Relaxed structures from a DFT study of Nb on Si's site at the C core of the basal 30° Shockley partial in SiC (P63mc)

They can include metastable forms and reference structures, such as a clean host or a free molecule. Learned potentials proposed many of the starting structures, and made any amorphous part.

The defect in the dipole's cell (C448NbSi447, net moment 1 μB), relaxed in r2SCAN:
896
Lattice="19.1785 -20.1684 -0.681 18.2296 20.1684 0.7312 0 0 12.3107" pbc="T T T"
Si 17.15 0.308 0.034
Si 20.82 -2.2 0.136
C 15.4 -0.336 0.094
C 17.268 -17.958 0.19
Si 20.831 -17.332 0.192
C 20.884 -15.441 0.247
C 20.899 -5.354 0.244
Si 19.108 -4.731 0.233
C 19.055 -2.836 0.163
C 24.434 -2.799 0.186
Si 15.493 -2.228 0.201
Si 26.21 -2.136 0.197
Nb 11.898 0.369 0.176
C 15.551 -15.436 0.285
Si 19.111 -14.809 0.259
C 19.14 -12.914 0.291
C 24.497 -12.922 0.312
Si 15.584 -12.291 0.326
Si 20.923 -12.289 0.291
C 15.593 -10.407 0.327
C 20.932 -10.398 0.303
Si 17.37 -9.775 0.304
Si 22.713 -9.761 0.323
C 17.364 -7.883 0.288
C 22.707 -7.86 0.317
Si 15.585 -7.267 0.303
Si 20.92 -7.244 0.285
C 15.566 -5.383 0.278
Si 13.786 -4.767 0.32
Si 24.474 -4.695 0.279
C 13.744 -2.875 0.29
C 13.805 -12.906 0.366
Si 26.284 -12.298 0.357
C 10.257 -10.394 0.43
C 26.285 -10.396 0.383
Si 12.037 -9.779 0.379
Si 28.069 -9.763 0.448
C 12.034 -7.898 0.362
Si 10.253 -7.291 0.423
Si 26.285 -7.208 0.391
C 10.25 -5.42 0.429
C 26.281 -5.297 0.358
Si 10.252 -2.337 0.355
C 28.066 -7.851 0.475
Si 8.478 -4.791 0.501
Si 29.896 -4.697 0.542
C 8.484 -2.913 0.542
C 31.674 -5.349 0.595
C 29.941 -2.8 0.603
Si 4.999 -2.22 0.649
Si 8.633 0.258 0.586
C 3.22 -2.844 0.665
Si 31.754 -2.191 0.689
C 5.072 -0.325 0.745
C 31.88 -0.297 0.836
Si 3.323 0.314 0.774
Si 35.42 0.321 0.836
Si 30.142 0.344 0.91
C 3.421 2.204 0.869
Si 7.036 2.797 0.928
C 8.833 2.128 0.968
C 30.202 2.242 1.025
Si 33.738 2.844 0.961
C 7.08 4.695 0.988
Si 5.295 5.343 0.961
Si 28.48 2.971 1.142
Si 10.69 5.311 1.112
Si 32.016 5.372 1.07
C 10.687 7.223 1.118
C 28.49 4.826 1.164
Si 26.709 5.419 1.241
C 26.708 7.296 1.233
Si 12.471 7.86 1.201
Si 28.487 7.902 1.174
C 12.464 9.759 1.212
Si 24.926 10.398 1.229
C 24.929 12.279 1.226
Si 12.473 12.925 1.246
C 24.998 2.252 1.316
Si 12.507 2.821 1.346
C 12.5 4.714 1.258
C 23.182 4.753 1.322
Si 16.075 5.349 1.322
Si 21.404 5.372 1.342
C 16.051 7.246 1.279
C 21.383 7.264 1.308
Si 17.827 7.876 1.301
Si 23.153 7.896 1.284
C 17.818 9.765 1.29
C 23.149 9.776 1.266
Si 14.249 10.393 1.259
Si 19.597 10.399 1.291
C 14.254 12.293 1.28
C 19.604 12.293 1.299
Si 17.828 12.916 1.307
Si 23.159 12.908 1.271
C 17.853 14.805 1.338
C 23.175 14.792 1.302
Si 16.082 15.439 1.337
Si 21.411 15.432 1.337
Si 25.075 0.353 1.438
C 14.324 2.175 1.411
C 19.705 2.214 1.427
Si 17.916 2.835 1.425
Si 23.223 2.865 1.372
C 17.864 4.725 1.355
C 16.132 17.334 1.399
Si 17.922 17.964 1.416
C 23.345 -0.297 1.527
Si 19.811 0.319 1.536
C 18.001 19.859 1.493
C 18.065 -0.325 1.579
Si 14.492 0.275 1.639
C 19.929 -17.959 1.718
Si 18.165 -17.329 1.737
C 16.398 -2.853 1.741
C 21.732 -2.823 1.697
Si 18.154 -2.214 1.691
Si 23.503 -2.181 1.69
C 18.213 -15.44 1.792
Si 16.445 -14.807 1.824
Si 21.789 -14.814 1.795
C 21.816 -12.915 1.827
Si 18.251 -12.292 1.835
Si 23.603 -12.291 1.849
C 18.261 -10.405 1.841
Si 20.039 -9.769 1.839
C 20.033 -7.873 1.826
Si 18.25 -7.256 1.82
C 18.229 -5.368 1.785
C 23.583 -5.333 1.82
Si 16.445 -4.747 1.8
Si 21.784 -4.718 1.777
C 27.208 -2.72 1.816
C 16.47 -12.915 1.856
Si 12.923 -12.278 1.916
C 12.928 -10.402 1.91
C 23.609 -10.394 1.868
Si 14.703 -9.777 1.87
Si 25.392 -9.756 1.912
C 14.697 -7.887 1.852
C 25.388 -7.845 1.919
Si 12.915 -7.275 1.89
Si 23.598 -7.229 1.861
C 12.899 -5.39 1.879
Si 27.192 -4.653 1.903
Si 12.856 -2.29 1.861
C 12.774 -0.453 1.884
Si 9.364 -9.778 1.978
C 9.362 -7.902 1.967
Si 7.589 -7.279 2.026
Si 28.966 -7.221 2.032
C 28.976 -5.316 2.05
Si 11.116 -4.772 1.955
C 11.075 -2.85 1.967
C 7.598 -5.404 2.05
Si 5.839 -4.75 2.107
Si 7.666 -2.26 2.121
Si 29.052 -2.159 2.143
Si 32.582 -4.721 2.158
C 5.877 -2.855 2.164
C 32.633 -2.824 2.226
Si 2.348 -2.208 2.214
C 7.826 -0.365 2.195
Si 34.432 -2.201 2.265
C 2.418 -0.313 2.291
Si 0.666 0.319 2.314
Si 6.022 0.29 2.275
Si 27.636 0.55 2.347
C 34.52 -0.306 2.364
Si 32.762 0.329 2.401
C 6.12 2.178 2.438
Si 4.339 2.822 2.425
C 29.275 -0.293 2.454
C 32.844 2.219 2.495
C 4.39 4.715 2.484
Si 9.771 2.727 2.605
Si 31.092 2.86 2.566
C 9.788 4.647 2.614
C 31.124 4.749 2.615
Si 7.996 5.313 2.551
C 8.005 7.226 2.579
Si 9.79 7.855 2.648
C 27.62 2.369 2.705
Si 29.369 5.417 2.695
C 29.376 7.293 2.705
C 9.785 9.76 2.676
Si 11.568 10.396 2.742
Si 25.852 2.917 2.825
C 25.827 4.79 2.798
Si 13.397 5.341 2.796
Si 24.054 5.396 2.845
C 13.376 7.24 2.758
C 18.72 7.254 2.847
C 24.042 7.281 2.821
Si 15.155 7.869 2.807
Si 20.493 7.884 2.845
Si 25.817 7.902 2.778
C 15.145 9.762 2.804
C 20.486 9.77 2.829
C 25.815 9.776 2.761
Si 16.926 10.395 2.827
Si 22.262 10.402 2.81
C 11.569 12.303 2.77
C 16.932 12.292 2.841
C 22.268 12.29 2.812
Si 15.153 12.917 2.829
Si 20.496 12.915 2.839
C 11.595 2.116 2.874
C 22.357 2.23 2.93
Si 15.233 2.818 2.945
C 15.189 4.71 2.861
C 20.527 4.735 2.892
Si 18.745 5.36 2.887
C 15.179 14.809 2.86
C 20.517 14.802 2.87
Si 18.75 15.436 2.887
C 18.795 17.33 2.944
C 26.056 -0.247 2.99
Si 22.449 0.335 3.047
C 17.036 2.202 2.973
Si 20.577 2.847 2.952
C 20.704 -0.312 3.095
Si 17.17 0.306 3.102
C 19.055 -2.837 3.244
Si 20.818 -2.2 3.216
C 15.439 -0.347 3.162
C 17.268 -17.957 3.267
Si 20.833 -17.333 3.268
C 20.885 -15.442 3.324
Si 19.111 -14.81 3.336
C 20.899 -5.355 3.324
Si 19.108 -4.732 3.312
C 24.45 -2.786 3.262
Si 15.505 -2.238 3.277
Si 26.238 -2.117 3.281
Si 11.814 0.227 3.349
C 15.551 -15.436 3.362
C 13.806 -12.906 3.443
C 19.14 -12.915 3.369
C 24.498 -12.922 3.389
Si 15.585 -12.291 3.402
Si 20.924 -12.29 3.368
C 15.593 -10.408 3.402
C 20.932 -10.399 3.38
Si 17.371 -9.777 3.381
Si 22.713 -9.762 3.401
C 12.034 -7.899 3.44
C 17.367 -7.886 3.364
C 22.706 -7.862 3.395
Si 15.588 -7.272 3.381
Si 20.92 -7.245 3.363
C 15.573 -5.391 3.355
C 26.284 -5.297 3.434
Si 13.794 -4.785 3.405
Si 24.481 -4.689 3.356
C 13.766 -2.911 3.373
C 10.256 -10.393 3.508
C 26.287 -10.4 3.459
Si 12.037 -9.78 3.455
Si 28.069 -9.764 3.525
Si 10.253 -7.293 3.492
Si 26.285 -7.209 3.467
C 10.249 -5.423 3.501
C 28.067 -7.852 3.552
Si 8.478 -4.794 3.589
Si 29.894 -4.698 3.625
Si 10.234 -2.324 3.61
C 31.673 -5.349 3.673
C 8.477 -2.918 3.65
C 3.22 -2.844 3.736
C 29.936 -2.802 3.693
Si 5 -2.221 3.72
Si 31.749 -2.187 3.773
C 5.081 -0.326 3.789
Si 3.327 0.313 3.832
Si 8.601 0.262 3.841
C 31.86 -0.293 3.932
Si 35.422 0.321 3.914
C 3.425 2.203 3.944
Si 30.102 0.352 4.005
Si 7.032 2.804 4.016
Si 33.738 2.845 4.038
Si 5.297 5.345 4.038
C 8.809 2.138 4.075
C 30.204 2.24 4.109
C 7.08 4.697 4.069
Si 32.017 5.372 4.147
Si 7.109 7.863 4.114
C 10.224 -0.513 4.179
Si 28.474 2.927 4.229
C 28.485 4.802 4.245
Si 10.697 5.297 4.187
C 10.689 7.214 4.193
C 12.5 4.684 4.317
Si 26.711 5.414 4.319
C 26.708 7.293 4.311
Si 12.472 7.857 4.278
Si 28.486 7.904 4.252
C 12.463 9.757 4.29
C 23.149 9.776 4.344
Si 14.248 10.392 4.336
Si 24.926 10.398 4.307
C 24.929 12.28 4.303
Si 12.472 12.925 4.323
Si 23.159 12.909 4.347
C 24.998 2.261 4.39
Si 12.536 2.788 4.412
Si 23.224 2.866 4.447
C 17.864 4.724 4.434
C 23.181 4.753 4.399
Si 16.076 5.346 4.4
Si 21.404 5.373 4.418
C 16.052 7.244 4.356
C 21.383 7.265 4.386
Si 17.827 7.875 4.379
Si 23.153 7.896 4.361
C 17.818 9.765 4.368
Si 19.596 10.399 4.369
C 14.253 12.292 4.357
C 19.604 12.292 4.377
Si 17.828 12.915 4.385
C 17.853 14.805 4.416
C 23.175 14.792 4.375
Si 16.082 15.439 4.415
Si 21.411 15.432 4.412
Si 25.115 0.37 4.498
C 14.356 2.183 4.49
C 19.705 2.214 4.506
Si 17.915 2.834 4.504
C 16.133 17.334 4.476
Si 17.922 17.964 4.493
C 23.366 -0.289 4.588
Si 19.807 0.319 4.619
C 18.002 19.859 4.572
C 18.057 -0.323 4.666
Si 14.548 0.288 4.678
C 19.931 -17.96 4.795
Si 18.165 -17.33 4.815
C 16.396 -2.851 4.825
C 21.737 -2.82 4.772
Si 18.153 -2.213 4.773
Si 23.508 -2.174 4.763
C 12.861 -0.378 4.802
C 18.214 -15.441 4.87
Si 16.445 -14.807 4.902
Si 21.787 -14.811 4.873
C 16.47 -12.915 4.934
C 21.816 -12.913 4.905
Si 18.251 -12.292 4.913
Si 23.604 -12.292 4.926
C 18.26 -10.405 4.919
C 23.609 -10.395 4.946
Si 14.708 -9.783 4.948
Si 20.039 -9.769 4.917
C 14.707 -7.901 4.93
C 20.032 -7.874 4.904
Si 18.249 -7.257 4.898
Si 23.599 -7.229 4.937
C 18.228 -5.369 4.864
C 23.585 -5.334 4.894
Si 16.443 -4.746 4.88
Si 21.787 -4.717 4.854
C 27.199 -2.73 4.897
Si 12.884 -2.276 4.904
Si 12.924 -12.278 4.993
C 12.929 -10.401 4.987
Si 25.393 -9.757 4.989
C 9.364 -7.895 5.046
C 25.389 -7.845 4.996
Si 12.931 -7.298 4.97
C 12.929 -5.434 4.959
Si 11.157 -4.846 5.027
Si 27.189 -4.656 4.981
C 11.172 -3.016 5.032
Si 9.365 -9.774 5.056
Si 7.588 -7.28 5.105
Si 28.965 -7.222 5.109
C 7.591 -5.407 5.13
C 28.974 -5.319 5.128
Si 5.829 -4.756 5.185
Si 32.584 -4.722 5.235
C 5.844 -2.869 5.243
Si 7.604 -2.252 5.202
Si 29.023 -2.147 5.222
C 32.637 -2.827 5.302
Si 2.354 -2.208 5.292
Si 34.434 -2.201 5.341
C 7.616 -0.357 5.293
C 2.436 -0.313 5.366
C 34.527 -0.306 5.439
Si 0.673 0.318 5.391
Si 5.929 0.304 5.365
C 29.162 -0.262 5.515
Si 32.774 0.33 5.47
C 6.098 2.19 5.518
Si 4.33 2.833 5.505
C 32.848 2.22 5.572
Si 31.096 2.862 5.64
C 4.385 4.722 5.561
Si 8 5.313 5.63
Si 9.797 2.741 5.677
C 9.795 4.654 5.693
C 31.126 4.75 5.692
C 8.006 7.225 5.658
Si 9.791 7.852 5.724
C 27.591 2.372 5.779
Si 29.371 5.419 5.764
C 13.372 7.229 5.831
C 29.377 7.294 5.779
C 9.786 9.758 5.753
C 25.815 9.777 5.838
Si 11.568 10.397 5.819
C 11.569 12.304 5.847
C 10.245 -0.521 5.916
C 11.636 2.15 5.944
Si 25.837 2.928 5.9
C 15.188 4.711 5.942
C 25.821 4.797 5.878
Si 13.391 5.325 5.87
Si 24.05 5.4 5.922
C 18.721 7.255 5.925
C 24.041 7.284 5.899
Si 15.153 7.865 5.883
Si 20.494 7.884 5.922
Si 25.817 7.903 5.855
C 15.143 9.759 5.881
C 20.486 9.77 5.907
Si 16.925 10.394 5.904
Si 22.262 10.402 5.887
C 16.932 12.291 5.918
C 22.269 12.292 5.89
Si 15.153 12.916 5.906
Si 20.496 12.915 5.916
C 15.18 14.808 5.938
C 20.519 14.803 5.947
C 25.949 -0.284 6.047
C 22.361 2.23 6.007
Si 15.236 2.821 6.026
Si 20.579 2.847 6.029
C 20.528 4.735 5.969
Si 18.746 5.36 5.964
Si 18.751 15.437 5.964
C 18.798 17.331 6.022
Si 22.463 0.335 6.116
Si 27.591 0.554 6.142
C 17.036 2.204 6.056
C 20.716 -0.312 6.169
Si 11.871 0.26 6.223
Si 17.155 0.308 6.192
C 17.268 -17.958 6.345
Si 20.831 -17.332 6.347
C 19.06 -2.837 6.321
C 24.434 -2.799 6.342
Si 20.823 -2.2 6.293
C 15.408 -0.336 6.253
C 15.551 -15.436 6.441
C 20.884 -15.442 6.402
Si 19.111 -14.81 6.414
C 19.14 -12.915 6.446
Si 20.924 -12.29 6.446
C 17.364 -7.883 6.443
Si 20.92 -7.245 6.441
C 15.567 -5.383 6.435
C 20.901 -5.354 6.4
Si 19.11 -4.732 6.389
Si 24.475 -4.695 6.434
Si 15.5 -2.226 6.36
Si 26.21 -2.136 6.352
C 13.805 -12.906 6.521
C 24.499 -12.924 6.466
Si 15.584 -12.291 6.482
C 15.593 -10.408 6.483
C 20.932 -10.398 6.458
C 26.286 -10.4 6.536
Si 12.036 -9.781 6.535
Si 17.37 -9.775 6.459
Si 22.713 -9.761 6.478
C 12.032 -7.901 6.519
C 22.707 -7.86 6.472
Si 15.585 -7.267 6.459
Si 26.285 -7.209 6.545
C 26.282 -5.297 6.513
Si 13.786 -4.766 6.479
C 13.751 -2.873 6.45
Si 10.253 -2.324 6.503
C 10.256 -10.395 6.586
Si 28.069 -9.764 6.602
C 28.066 -7.852 6.629
Si 10.253 -7.291 6.578
C 10.25 -5.419 6.584
Si 8.48 -4.787 6.656
Si 29.896 -4.697 6.697
C 8.487 -2.908 6.695
Si 8.664 0.247 6.747
C 31.674 -5.349 6.75
C 3.219 -2.844 6.82
C 29.941 -2.8 6.758
Si 4.997 -2.221 6.805
Si 31.754 -2.191 6.844
C 5.07 -0.326 6.899
Si 3.321 0.313 6.928
C 31.88 -0.297 6.991
Si 35.42 0.321 6.991
C 3.421 2.203 7.024
Si 30.142 0.344 7.065
C 8.843 2.117 7.134
Si 7.046 2.79 7.086
Si 33.738 2.844 7.116
C 7.087 4.688 7.145
Si 5.3 5.34 7.115
C 30.202 2.242 7.18
Si 32.016 5.372 7.225
Si 7.109 7.864 7.191
Si 28.48 2.971 7.298
C 28.49 4.826 7.319
Si 10.696 5.302 7.268
C 10.689 7.217 7.273
Si 28.487 7.901 7.33
C 12.496 4.688 7.403
Si 26.709 5.419 7.397
C 16.052 7.247 7.433
C 26.707 7.296 7.388
Si 12.471 7.86 7.352
Si 23.153 7.896 7.44
C 12.463 9.759 7.366
C 17.818 9.766 7.446
C 23.149 9.776 7.422
Si 14.248 10.392 7.413
Si 19.597 10.399 7.447
Si 24.926 10.398 7.385
C 14.253 12.293 7.435
C 24.928 12.279 7.382
Si 12.473 12.925 7.401
Si 23.159 12.908 7.426
C 24.999 2.252 7.471
Si 12.524 2.789 7.495
Si 23.224 2.865 7.527
C 17.865 4.726 7.51
C 23.182 4.753 7.477
Si 16.077 5.35 7.477
Si 21.404 5.372 7.497
C 21.383 7.264 7.464
Si 17.828 7.876 7.456
C 19.604 12.293 7.454
Si 17.828 12.916 7.462
C 17.853 14.805 7.493
C 23.174 14.792 7.457
Si 16.081 15.439 7.492
Si 21.41 15.431 7.492
Si 25.076 0.353 7.593
C 14.34 2.188 7.572
C 19.707 2.215 7.583
Si 17.918 2.836 7.581
C 16.132 17.334 7.554
Si 17.922 17.964 7.571
C 18.001 19.859 7.648
C 18.07 -0.324 7.733
C 23.346 -0.297 7.684
Si 19.814 0.32 7.692
Si 18.157 -2.213 7.847
Si 23.504 -2.181 7.846
Si 14.459 0.295 7.759
C 19.928 -17.959 7.872
Si 18.164 -17.329 7.892
C 18.213 -15.44 7.947
Si 21.788 -14.814 7.95
C 18.23 -5.368 7.94
Si 21.785 -4.718 7.933
C 16.401 -2.852 7.897
C 21.734 -2.823 7.854
C 12.668 -0.355 7.855
Si 16.445 -14.807 7.979
C 16.47 -12.915 8.011
C 21.816 -12.915 7.982
Si 18.251 -12.292 7.99
Si 23.603 -12.291 8.003
C 18.26 -10.404 7.996
C 23.609 -10.394 8.022
Si 14.703 -9.776 8.025
Si 20.039 -9.769 7.994
C 14.696 -7.887 8.007
C 20.032 -7.873 7.981
Si 12.914 -7.274 8.044
Si 18.25 -7.256 7.975
Si 23.598 -7.229 8.016
C 12.896 -5.39 8.031
C 23.584 -5.333 7.975
Si 16.446 -4.745 7.955
C 27.208 -2.72 7.971
Si 12.835 -2.24 7.977
Si 12.923 -12.279 8.071
C 12.928 -10.402 8.065
Si 9.364 -9.778 8.133
Si 25.392 -9.755 8.065
C 9.361 -7.902 8.122
C 25.388 -7.844 8.073
Si 11.117 -4.766 8.105
Si 27.192 -4.652 8.058
C 11.073 -2.841 8.113
Si 7.589 -7.278 8.181
Si 28.966 -7.221 8.186
C 7.598 -5.402 8.204
C 28.976 -5.315 8.205
Si 5.838 -4.75 8.262
Si 32.582 -4.721 8.313
C 5.875 -2.855 8.319
Si 7.663 -2.257 8.274
Si 29.052 -2.159 8.299
C 7.814 -0.363 8.345
C 32.633 -2.824 8.382
Si 2.347 -2.208 8.37
Si 34.432 -2.201 8.42
C 2.416 -0.313 8.445
Si 6.017 0.29 8.427
C 34.52 -0.306 8.519
Si 0.664 0.319 8.468
Si 27.636 0.55 8.503
C 29.275 -0.293 8.61
Si 32.762 0.329 8.556
C 6.117 2.179 8.591
Si 4.337 2.823 8.579
C 4.389 4.716 8.638
C 32.844 2.219 8.65
Si 31.092 2.86 8.721
Si 7.995 5.317 8.708
C 8.005 7.229 8.736
Si 9.774 2.736 8.761
C 9.787 4.655 8.771
C 31.124 4.749 8.77
Si 9.789 7.859 8.801
C 9.785 9.762 8.829
C 27.62 2.369 8.861
Si 13.397 5.348 8.938
Si 29.369 5.417 8.85
C 13.377 7.245 8.904
C 29.376 7.293 8.86
Si 25.817 7.902 8.934
C 25.815 9.776 8.916
Si 11.569 10.397 8.896
C 11.569 12.304 8.924
C 11.601 2.14 9.032
Si 25.852 2.917 8.981
C 15.189 4.717 9.015
C 20.527 4.736 9.048
C 25.827 4.79 8.954
Si 18.745 5.36 9.043
Si 24.054 5.396 9
C 18.72 7.255 9.003
C 24.042 7.281 8.976
Si 15.155 7.871 8.96
Si 20.493 7.884 9
C 15.145 9.763 8.958
C 20.486 9.77 8.984
Si 16.926 10.396 8.982
Si 22.262 10.402 8.965
C 16.933 12.293 8.996
C 22.268 12.291 8.968
Si 15.153 12.917 8.984
Si 20.496 12.915 8.994
C 15.179 14.809 9.016
C 20.517 14.802 9.025
Si 18.749 15.436 9.042
C 26.056 -0.247 9.146
C 17.037 2.206 9.129
C 22.357 2.23 9.086
Si 15.236 2.825 9.1
Si 20.577 2.847 9.108
C 18.795 17.33 9.099
Si 17.161 0.309 9.244
Si 22.449 0.335 9.203
C 15.422 -0.337 9.285
C 20.704 -0.312 9.251
C 17.268 -17.957 9.422
Si 20.832 -17.332 9.423
C 19.055 -2.836 9.4
C 24.45 -2.786 9.418
Si 15.497 -2.228 9.421
Si 20.818 -2.2 9.372
Si 26.238 -2.117 9.436
Si 11.792 0.253 9.438
C 15.552 -15.436 9.518
C 20.884 -15.441 9.479
Si 19.111 -14.809 9.491
C 19.139 -12.914 9.524
C 24.495 -12.918 9.543
Si 20.923 -12.289 9.523
C 20.932 -10.398 9.535
Si 17.37 -9.775 9.536
C 17.365 -7.883 9.519
Si 15.585 -7.267 9.536
Si 20.919 -7.245 9.519
C 15.568 -5.384 9.508
C 20.898 -5.354 9.479
Si 13.788 -4.77 9.546
Si 19.108 -4.731 9.468
Si 24.481 -4.688 9.511
C 13.751 -2.883 9.497
C 13.806 -12.906 9.599
Si 15.585 -12.291 9.558
Si 26.283 -12.297 9.587
C 15.593 -10.407 9.558
C 26.285 -10.395 9.613
Si 12.036 -9.779 9.611
Si 22.713 -9.762 9.555
C 12.033 -7.898 9.595
C 22.706 -7.861 9.55
Si 10.253 -7.291 9.646
Si 26.285 -7.208 9.622
C 26.284 -5.297 9.589
C 10.256 -10.392 9.664
Si 28.069 -9.762 9.679
C 28.067 -7.851 9.707
C 10.248 -5.42 9.653
Si 8.477 -4.791 9.744
C 31.673 -5.349 9.828
Si 29.894 -4.698 9.78
C 8.474 -2.916 9.804
C 29.936 -2.802 9.848
Si 10.23 -2.321 9.751
C 3.22 -2.844 9.892
Si 4.998 -2.22 9.874
Si 31.749 -2.187 9.929
C 5.074 -0.325 9.941
Si 3.322 0.314 9.985
Si 8.586 0.272 9.982
C 31.86 -0.293 10.087
Si 35.422 0.321 10.069
C 3.422 2.204 10.098
Si 30.102 0.352 10.16
C 8.799 2.154 10.224
Si 7.024 2.812 10.167
Si 33.738 2.845 10.193
C 7.072 4.705 10.223
Si 5.292 5.349 10.192
C 10.213 -0.505 10.271
C 30.204 2.24 10.265
Si 10.691 5.32 10.34
Si 32.017 5.372 10.303
C 10.687 7.229 10.347
Si 28.474 2.927 10.384
C 28.485 4.802 10.401
Si 12.472 7.861 10.43
Si 28.486 7.904 10.407
C 12.465 9.76 10.444
C 24.998 2.261 10.545
Si 12.518 2.848 10.542
C 12.504 4.729 10.459
Si 26.711 5.414 10.475
C 16.05 7.246 10.512
C 21.383 7.265 10.541
C 26.709 7.293 10.466
Si 17.827 7.876 10.535
Si 23.153 7.896 10.517
C 17.818 9.766 10.523
C 23.149 9.776 10.499
Si 14.249 10.393 10.491
Si 19.597 10.399 10.525
Si 24.926 10.399 10.462
C 14.254 12.294 10.513
C 19.604 12.292 10.533
C 24.929 12.281 10.458
Si 12.472 12.926 10.479
Si 17.828 12.916 10.54
Si 23.159 12.909 10.502
C 23.175 14.793 10.53
C 14.341 2.196 10.642
Si 23.224 2.866 10.602
C 17.862 4.725 10.589
C 23.181 4.754 10.554
Si 16.074 5.349 10.556
Si 21.404 5.373 10.574
C 17.853 14.805 10.572
Si 16.082 15.439 10.57
Si 21.41 15.432 10.567
C 16.133 17.334 10.631
Si 17.922 17.964 10.649
C 23.365 -0.289 10.744
Si 25.115 0.37 10.654
C 19.703 2.215 10.662
Si 17.914 2.834 10.659
C 18.002 19.859 10.727
C 12.877 -0.409 10.837
C 18.047 -0.322 10.814
Si 14.547 0.294 10.811
Si 19.801 0.319 10.772
C 21.737 -2.82 10.928
Si 18.147 -2.211 10.925
Si 23.508 -2.173 10.918
C 19.931 -17.96 10.95
Si 18.165 -17.33 10.97
C 18.214 -15.441 11.025
Si 21.785 -14.809 11.028
C 18.225 -5.367 11.018
C 23.584 -5.334 11.05
Si 16.439 -4.743 11.032
Si 21.786 -4.716 11.009
C 16.387 -2.847 10.974
Si 12.871 -2.283 11.043
Si 16.445 -14.807 11.057
C 16.47 -12.914 11.089
C 21.814 -12.912 11.06
Si 12.924 -12.277 11.148
Si 18.251 -12.291 11.068
Si 23.602 -12.29 11.082
C 12.929 -10.4 11.142
C 18.26 -10.404 11.074
C 23.609 -10.393 11.101
Si 14.708 -9.781 11.103
Si 20.038 -9.769 11.072
Si 25.392 -9.755 11.144
C 14.707 -7.898 11.084
C 20.031 -7.873 11.059
Si 12.931 -7.292 11.122
Si 18.248 -7.255 11.053
Si 23.598 -7.229 11.092
C 12.928 -5.425 11.107
Si 27.189 -4.656 11.137
C 27.199 -2.73 11.052
Si 9.365 -9.774 11.211
C 9.365 -7.894 11.2
C 25.389 -7.844 11.151
Si 11.153 -4.844 11.18
C 11.162 -3.014 11.182
Si 7.588 -7.28 11.259
Si 28.965 -7.222 11.265
C 7.59 -5.407 11.284
C 28.974 -5.319 11.284
Si 5.829 -4.755 11.34
Si 32.584 -4.722 11.39
C 5.845 -2.868 11.398
Si 2.354 -2.208 11.447
Si 7.605 -2.249 11.356
Si 29.023 -2.147 11.378
C 7.603 -0.35 11.436
C 32.637 -2.827 11.457
Si 34.434 -2.201 11.497
C 2.436 -0.312 11.523
Si 0.673 0.318 11.546
Si 5.918 0.31 11.515
C 34.527 -0.306 11.594
Si 32.774 0.33 11.625
C 29.162 -0.262 11.67
C 6.091 2.195 11.67
C 32.848 2.22 11.728
Si 4.326 2.836 11.659
C 4.382 4.725 11.716
Si 9.757 2.807 11.816
Si 31.096 2.862 11.795
C 9.764 4.703 11.844
C 31.126 4.75 11.847
Si 7.983 5.338 11.784
C 7.997 7.242 11.813
C 27.591 2.372 11.934
Si 29.371 5.419 11.919
C 29.377 7.295 11.935
Si 9.787 7.859 11.88
C 9.785 9.763 11.909
C 10.176 -0.552 12.043
C 25.821 4.797 12.033
Si 13.392 5.339 12.025
C 13.373 7.239 11.988
Si 15.153 7.869 12.039
Si 25.817 7.903 12.01
C 15.144 9.762 12.036
C 25.816 9.778 11.993
Si 11.569 10.397 11.975
Si 22.262 10.403 12.043
C 11.569 12.304 12.003
C 22.269 12.292 12.045
C 11.572 2.376 12.061
Si 25.837 2.928 12.055
C 15.185 4.712 12.098
C 20.527 4.735 12.125
Si 18.745 5.36 12.12
Si 24.05 5.4 12.078
C 18.72 7.255 12.08
C 24.041 7.284 12.054
Si 20.493 7.884 12.078
C 20.486 9.771 12.062
Si 16.926 10.395 12.06
C 16.932 12.292 12.074
Si 15.154 12.917 12.062
Si 20.496 12.916 12.072
C 15.18 14.808 12.093
C 20.519 14.803 12.103
Si 18.751 15.437 12.12
C 25.949 -0.285 12.202
C 17.031 2.203 12.21
C 22.36 2.229 12.163
Si 15.228 2.819 12.178
Si 20.578 2.846 12.185
C 18.798 17.332 12.177
C 20.711 -0.312 12.323
Si 22.46 0.335 12.27
Si 27.591 0.554 12.297
